With optB88-vdW, we obtain for the (110) surface of BaHfSe3 (Cmcm) (10.0 Å film) an ionization energy of 5.11 eV.